Computed values

* gaseous Ge(tBu)Cl3⁻, doublet, anion of: (tert-butyl)trichlorogermane: ωB97X-D3(BJ) lowest Hirshfeld spin population among the chlorine atoms 0.07, highest Hirshfeld-partitioned spin population at a single Cl center 0.19
* gaseous IrOCl3⁺, doublet, cation of: trichlorooxoiridium: ωB97X-D3(BJ) lowest Hirshfeld spin population among the chlorine atoms 0.04, highest Hirshfeld-partitioned spin population at a single Cl center 0.09